| crystal | symmetry | theory | remark | formation enthalpy [eV/atom] |
|---|---|---|---|---|
| CeRu₂Sb₂ | I4/mmm | r2SCAN | - | -0.53 |
| Al4BP5 | I-4m2 | PBEsol | - | -0.39 |
| As₂Te₃W | P3̄m1 | LDA | doubtful: it includes the strain energy of another functional's geometry | 0.34 |
| BeCuHgS₃ | Imm2 | PBEsol | - | -0.42 |
| Co3IrNi2 | P2/m | LDA | doubtful: it includes the strain energy of another functional's geometry | 0.07 |
| calcium disulfide | Pna2₁ | HSE06 | - | -1.42 |
| La2Nb2SiO9 | C2/m | PBEsol | - | -3.09 |
| AlMn₂V₃ | P4/mmm | r2SCAN+rVV10 | - | -0.15 |
| FePt₆W | P4/mmm | PBEsol | - | -0.22 |
| ordered Mg₁.₅Zn₀.₅GaPN₄ | P1 | HSE06 | - | -0.78 |
| Ba₂Br₂MgS₂ | I4/mmm | r2SCAN | - | -2.30 |
| Na2InAlSe4 | I-4 | PBEsol | - | -0.89 |
| ordered Hf₀.₅Ti₀.₅Ir₂Zn | I4̄m2 | PET-OMat-S (machine-learned potential) | - | -0.65 |
| ordered Sb₂S₀.₅Se₂.₅ | C2/m | PET-OMAD-S (machine-learned potential) | - | -0.20 |
| ordered TaTe₁.₂₅S₀.₇₅ | Cm | rVV10 | - | -0.58 |
| Ba2SrCaSe3S | P1 | N12 | doubtful: it includes the strain energy of another functional's geometry | -1.87 |
| Ti8V | I4/mmm | PET-OMat-S (machine-learned potential) | - | 0.09 |
| Co₂GaNb₂Sb | I4̄2d | PBEsol | - | -0.44 |
| MoO₉Sr₃Y₂ | P3̄m1 | PBEsol | - | -2.92 |
| InPd₃Sb₆Sn₂ | R3̄ | MACE-MPA-0 (machine-learned potential) | - | -0.23 |
| AgIn8 | I4/mmm | r2SCAN | - | 0.02 |
| Al₅NiTiW | P2 | PET-OMat-S (machine-learned potential) | - | -0.27 |
| C₃Ge₃HfSi₅ | P3m1 | LDA | doubtful: it includes the strain energy of another functional's geometry | 0.15 |
| ordered W₀.₅Mo₀.₅S₂ | Cm | RPA@r2SCAN | - | -1.01 |